First-principles data

Formula & Space group & System & Theory & Remark & Result \\
\hline
C & Fd-3m & substitutional zirconium impurity, charge +1, spin 1/2, about Cs symmetry, nucleus: C with 4 C at 1.49 to 1.58 Å and 1 Zr at 2.54 Å, 1.49 Å from the atom with the most spin, mean of 2 alike & HSE & - & ¹³C Fermi contact term a -6.23 MHz; anisotropic ¹³C HFC A$_{aniso}$ (A∥ = A$_{iso}$ + 2A_aniso) 3.04 MHz; spin density integrated over the atom's Voronoi cell 0.015 electrons; s-orbital spin population in the atom's PAW sphere -0.001 electrons; atomic p spin population ρ$_{p}$ (PAW sphere) 0.006 electrons \\
4H-SiC & P63mc & P on C's site next to Sc on Si's site, 4H polytype, charge +1, spin 1/2, on the quasi-cubic site of C and the quasi-cubic site of Si, about Cs symmetry, nucleus: C with 3 Si at 1.83 to 1.85 Å and 1 Sc at 2.07 Å, 3.68 Å from the atom with the most spin, mean of 2 alike & r2SCAN on HSE06 geometries & rough, as it's sensitive to the k-mesh; in a test radical the isotropic part was over 25% off the all-electron value & ¹³C Fermi contact term a 2.87 MHz; anisotropic ¹³C HFC A$_{aniso}$ (A∥ = A$_{iso}$ + 2A_aniso) 2.75 MHz \\